interstitial hydrogen in amorphous indium gallium zinc oxide (In:Ga:Zn = 1:3:6), independent structural model 4 with 154 atoms by r2SCAN + transition-state theory (remark: a learned potential made the glass; the activation energy is too high, to judge by measurements) -> log10 D_0 (cm²/s), q = +1, 100–400 °C -1.9
interstitial hydrogen in amorphous indium gallium zinc oxide (In:Ga:Zn = 2:1:3), independent structural model 3 with 162 atoms by HSE06 + transition-state theory with r2SCAN prefactors (remark: a learned potential made the glass; the activation energy is too high, to judge by measurements) -> log10 D_0 (cm²/s), q = +1, 100–400 °C -1.0
interstitial hydrogen in amorphous indium gallium zinc oxide (In:Ga:Zn = 10:1:1), independent structural model 4 with 177 atoms by HSE06 (relaxed in HSE06) + transition-state theory with r2SCAN prefactors (remark: a learned potential made the glass; the activation energy is too high, to judge by measurements) -> log10 D_0 (cm²/s), q = +1, 100–400 °C -2.5
H at an interstitial site in amorphous In-Zn oxide (In:Zn = 2:1 at. ratio), independent structural model 3 with 168 atoms by HSE06 + transition-state theory with r2SCAN prefactors (remark: a learned potential made the glass; the activation energy is too high, to judge by measurements) -> log10 D_0 (cm²/s), q = +1, 100–400 °C -1.7